Computed values

formula & symmetry & system & method & remark & result \\
\hline
gas-phase reaction [GaCl]2 → 2 GaCl & - & - & a collision-limit estimate on ωB97M-V//PBE0-D3(BJ) & not checked against measurements & upper bound on log10(k∞/s⁻¹) at 200 °C 9.6; upper bound on log10(k∞/s⁻¹) at 300 °C 10.8; upper bound on log10(k∞/s⁻¹) at 400 °C 11.6 \\
RuCp2 adsorbed on GaN(0001), with OH on three in four of the top Ga atoms and H2O on the rest & - & non-dissociative adsorption, θ = 0.95 nm⁻² & rev-vdW-DF2//r2SCAN+rVV10 & not checked against measurements; the slab has an unscreened polarization field; the surface is metastable, as it has a lower form & electronic adsorption energy ΔE$_{ads}$, exothermic negative -0.46 eV \\
ordered Hf$_{0.5}$Zr$_{0.5}$O$_2$ & P-1 & carbon on the oxygen site (C$_\text{O}$), at the 2i position of the ordered alloy, a site surrounded by 1 Hf, 2 Zr and 1 O atoms at 2.20 Å on average & r²SCAN & - & nearest-neighbour C–O distance, charge state +6 1.28 angstrom; displacement of C from the lattice site in charge state +6 2.43 angstrom; nearest-neighbour C–O distance, charge state +4 1.30 angstrom; displacement of C from the lattice site in charge state +4 1.20 angstrom \\
iPrOH adsorbed on bare Ge(100), with buckled dimers (p(2×2)) & - & non-dissociative adsorption, θ = 0.78 nm⁻² & rev-vdW-DF2//r2SCAN+rVV10 & the same calculation in r2SCAN+rVV10 missed its lab check & electronic adsorption energy ΔE$_{ads}$, exothermic negative -0.83 eV \\
bare W(110) & - & O atom (bonded to H and C, and to W of the surface) of intact adsorbed MeOH, coverage 0.88 per nm² & PBEsol ΔSCF on r2SCAN+rVV10 geometries & its lab check passed, but had no case like this & O 1s core-electron binding energy (CEBE) from E$_F$ on a scale anchored to one measured line 533.60 eV \\
electron-induced heterolytic cleavage CH$_2$FBr → CH$_2$Br⁺ + F⁻ in the gas phase & - & - & r2SCAN-D4//ωB97X-D3(BJ) & not checked against measurements & thermochemical threshold at 0 K 10.04 eV \\
amorphous indium-zinc oxide (1:2 In:Zn) & - & Zn atom (bonded to 4 O; 3.95 Å from the defect) at an O vacancy (charge 0; the missing O was bonded to 3 In and 1 Zn; nearest metals In at 1.2 Å, Zn at 2.1 Å, In at 2.3 Å, In at 3.1 Å and In at 3.2 Å) & r²SCAN & such values missed their lab check; a learned potential made the glass; the structure isn't a minimum in HSE06 & ⁶⁷Zn NMR quadrupolar coupling parameter C_Q 18.1 MHz; η$_Q$ 0.88 \\
fcc Cu & - & (001) single crystal, in-plane transport perpendicular to [110], fully diffuse surface scattering (p = 0) & r2SCAN + a Boltzmann size-effect model & - & resistivity at 295 K for a film thickness of 5 nm 5.06 μΩ·cm; resistivity at 295 K for a film thickness of 10 nm 3.75 μΩ·cm; resistivity at 295 K for a film thickness of 20 nm 2.88 μΩ·cm \\